NbTe4 (niobium tetratelluride) in #124, (100) surface plane, t_film = 13.0 Å by BEEF-vdW → surface energy σ 0.19 J m-2
Li2CrO2F in #164, neutral oxygen interstitial, 24 atoms per supercell, pure elements as reference by r2SCAN meta-GGA (remark: not the ground state) → energy of formation 2.63 eV
Y2Sc2GeBiTe2 in #10 by DFT (PBEsol) → average volume per atom 26.2 Å³/atom
MgZn2N2 in P-3m1, (11-20) surface, 5.0 Å film by r2SCAN+D3(BJ) → surface energy σ 2.22 J m-2